DFT results

1. Pt₅InAs (P4/mmm, #123): DFT-r2SCAN ΔHf -0.40 eV atom⁻¹
2. BaYbMnSe3 (Cmcm): r2SCAN+rVV10 ΔHf -1.88 eV atom⁻¹